Calculated properties

* baddeleyite-type hafnia, W_Hf-H_i, charge -1, spin 1, about C1 symmetry, nucleus: Hf with 7 O at 2.03 to 2.27 Å, 3.3 Å from the atom with the most spin: r2SCAN on HSE06 geometries Voronoi atomic spin population ρ 0.006 electrons
* 4H-silicon carbide [P63mc], Re_Si defect, 4H polytype, charge 0, spin 1/2, on the hexagonal site of Si, about Cs symmetry, nucleus: Si with 4 C at 1.88 to 1.89 Å, 3.14 Å from the atom with the most spin, mean of 2 alike: DD-PBE0 on HSE06 geometries (remark: a mean over unlike nuclei or directions) Voronoi atomic spin population ρ 0.007 electrons
* A-type lanthana, N_O-Sr_La, charge +3, spin 1/2, on the O site with 4 La at a mean 2.39 Å, about C1 symmetry, nucleus: La with 7 O at 2.34 to 2.78 Å, 3.78 Å from the atom with the most spin, mean of 2 alike: HSE06 Voronoi atomic spin population ρ 0.004 electrons, integrated p spin density inside the atomic PAW sphere 0.001 electrons, atomic d spin population ρd (PAW sphere) 0.001 electrons, f-electron spin density integrated over the atomic PAW sphere 0.001 electrons
* silicon, Sn_Si-Co_i, charge +1, spin 1, about C2v symmetry, nucleus: Si with 4 Si at 2.35 to 2.36 Å, 4.53 Å from the atom with the most spin, mean of 4 alike: DD-PBE0 on HSE06 geometries Voronoi atomic spin population ρ 0.011 electrons
* α-Al2O3 [R-3c], Ga on Al's site next to La on Al's site, charge -1, spin 1/2, about C1 symmetry, nucleus: Al with 6 O at 1.84 to 1.98 Å, 3.67 Å from the atom with the most spin: HSE06 (remark: this charge is never the stable one) Voronoi atomic spin population ρ 0.002 electrons, s-orbital spin population in the atom's PAW sphere 0.001 electrons
* tetragonal rutile tin dioxide, Ga_Sn-H_i, charge +1, spin 1/2, about C1 symmetry, nucleus: Sn with 6 O at 2.06 to 2.07 Å, 4.77 Å from the atom with the most spin: HSE06 Voronoi atomic spin population ρ 0.000 electrons
* HfZrO4 [Pc], Sc on Hf's site, polar orthorhombic phase, Hf and Zr in alternate (001) planes, charge 0, spin 1/2, about C1 symmetry, nucleus: Sc with 7 O at 2.11 to 2.32 Å, part of the defect, 2.16 Å from the atom with the most spin: HSE06 (remark: a lower, rearranged state exists) Voronoi atomic spin population ρ -0.011 electrons, s-orbital spin population in the atom's PAW sphere -0.001 electrons, integrated p spin density inside the atomic PAW sphere -0.002 electrons, atomic d spin population ρd (PAW sphere) -0.010 electrons